Crystal  System  Method  Remark  Initial-state O 1s core-level shift (CLS) from the mean O binding energy in the defect-free film [eV]  O 1s binding energy shift in the initial-state approximation, relative to the same atom without the defect [eV]
amorphous indium zinc oxide with an atomic In:Zn ratio of 5:1  O atom (bonded to 4 In; 3.67 Å from the defect) at interstitial H (charge -1; as a hydroxyl; nearest metals In at 2.5 Å, In at 2.6 Å, In at 2.6 Å, In at 2.7 Å and In at 3.0 Å)  r2SCAN  not checked against measurements; a learned potential made the glass; it may ionize in a larger cell; metals trap two of the electrons, and in HSE06 such forms are almost never as stable as charge +1; includes a lasting rearrangement of the glass; without the cell's charged background, about 0.2 eV higher per unit of positive charge; with the core hole its sign may differ  -0.14  0.00